Computed values

Compound	System	Theory	Remark	log10 of the surface reaction rate constant relative to the adsorbed state, k in s⁻¹, T = 250 °C
amorphous HfO2 film surface with an areal OH density of 6.7/nm²	reaction HfCl4 → HfCl3* + Cl* at a full inhibitor layer of isopropanol (bound by iPrOH + OH* → C3H7O* + H2O; 5.0 per nm²), 1.19 nm² supercell, gas pressure 10 Pa	transition-state theory on ωB97M-V//r²SCAN+rVV10	not checked against measurements; from a constrained structure, not a true saddle; one patch of a glass that a learned potential made; with estimated vibrations	1.6
bare Cu(111) slab	reaction [C6H13S]* + Ru(tmm)(CO)3 → [C6H13S]Ru(tmm)(CO)2* + CO (Ru(tmm)(CO)3 = tricarbonyl(trimethylenemethane)ruthenium) at a full inhibitor layer of hexanethiol (bound by HexSH → C6H13S* + ½ H2; 6.1 per nm²), 1.48 nm² supercell, gas pressure 10 Pa	transition-state theory on optB88-vdW//r²SCAN+rVV10	not checked against measurements; a structure isn't fully relaxed; from a constrained structure, not a true saddle; its electronic state is in doubt; with estimated vibrations	-80.5
bare W(110)	reaction [C8H17S]* + Hf(NMe2)4 → NMe2* + [C8H17S]Hf(NMe2)3 (Hf(NMe2)4 = tetrakis(dimethylamido)hafnium) at a full inhibitor layer of 1-octanethiol (bound by OctSH → C8H17S* + ½ H2; 6.1 per nm²), less one molecule per cell,, 1.48 nm² cell, gas at 10 Pa	transition-state theory on optB88-vdW//r²SCAN+rVV10	not checked against measurements; an inhibitor lifts off the surface, over an unknown barrier; from a constrained structure, not a true saddle; with estimated vibrations	-53.7
amorphous SiO2 film surface with an areal OH density of 4.1/nm²	reaction [C4H12NSi]* + Mo(MeCp)(CO)2(NO) → [C4H12NSi]Mo(MeCp)(CO)(NO)* + CO (Mo(MeCp)(CO)2(NO) = dicarbonyl(methylcyclopentadienyl)(nitrosyl)molybdenum) at a full inhibitor layer of bis(dimethylamino)dimethylsilane (bound by SiMe2(NMe2)2 + H* → SiC4H12N* + C2H7N; 2.1 per nm²), 1.45 nm² supercell, gas pressure 10 Pa	transition-state theory on ωB97M-V//r²SCAN+rVV10	not checked against measurements; an unconfirmed saddle; one patch of a glass that a learned potential made; the slab has a lower form; with estimated vibrations	-4.5
bare Ru(0001) slab	reaction [C8H18O3P]H* + HfCp(NMe2)3 → [C8H18O3P]Hf(C5H5)(NMe2)2* + HNMe2 (HfCp(NMe2)3 = (cyclopentadienyl)tris(dimethylamido)hafnium) at a full inhibitor layer of octylphosphonic acid (bound by OctPO3H2 → PC8H18O3* + ½ H2; 5.7 per nm²), 1.57 nm² supercell, gas pressure 10 Pa	transition-state theory on rev-vdW-DF2//r²SCAN+rVV10	not checked against measurements; a lower path may exist; a structure isn't fully relaxed; an inhibitor lifts off the surface, over an unknown barrier; from a constrained structure, not a true saddle; with estimated vibrations	-102.2